Simulation summary

* CaF2 in Fm-3m, S_F center: r²SCAN minimum S–F interatomic distance in charge state +1 1.93 Å, off-center displacement of S (charge state +1) 0.06 Å, minimum S–Ca interatomic distance in charge state 0 2.58 Å, off-center displacement of S (charge state 0) 0.02 Å, minimum S–Ca interatomic distance in charge state -1 2.49 Å, off-center displacement of S (charge state -1) 0.00 Å